FeMnNi₃Pd₂Pt (space group No. 6), at 4.5 GPa by r2SCAN => net magnetic moment 1.24 μB/atom
Ta-W-Mo-Co compound Ta₂WMoCo₈ (space group No. 156) by HSE06 => net magnetic moment 1.57 μB/atom